First-principles data

Formula & Space group & Case & Functional & Remark & Work function φ [eV] \\
\hline
ScHfCoZn & P4mm & (110) surface, 6.7 Å film & PBEsol & - & 3.90 \\
cubic Al2Y6N & Fm-3m & (1 1 1) surface, 21.9 Å thick layer & LDA & - & 3.76 \\
tetragonal Ag2RhZr & I4/mmm & (1 0 0) surface, 5.7 Å thick layer & r2SCAN & - & 4.38 \\
Zr4CoNi & I422 & (100) surface, 6.3 Å film & PBEsol & - & 3.11 \\
orthorhombic CuV3 & Cmmm & (1 0 0) surface, 9.2 Å thick layer & PBEsol & - & 3.93 \\
palladium diselenide & - & film with its surfaces parallel to the (11-20) planes, approximately 8 Å thick & HISS & - & 5.01 \\
CoCuS2 & - & film with its surfaces parallel to the (11-20) planes, ca. 12 Å thick, in the ordered crystal's own setting, outermost Co sites occupied by Cd & HSE06 & doubtful: this k-mesh is coarse for a metal & 5.35 \\
Cu2SnBr6 & - & neutral Sn-on-Cu antisite in a sheet, 36-atom cell & PBEsol & doubtful & 5.29 \\